Computed values

1. amorphous InGaZnO4 of low density (5.53 g/cm³), In atom (neighbours O at 2.07, 2.14, 2.17 and 2.30 Å; H at 1.82 Å; nearest metal Ga at 2.96 Å; 1.82 Å from the defect) at an O vacancy holding one H (charge +1; as H on metal; the missing O was bonded to 2 In and 1 Ga; nearest metals In at 2.1 Å, In at 2.2 Å, Ga at 2.9 Å, Zn at 3.8 Å and Zn at 4.1 Å): LAK on r2SCAN geometries (remark: such values missed their lab check, which had only other elements; a learned potential made the glass) ¹¹⁵In C_Q 284 MHz, quadrupolar asymmetry 0.09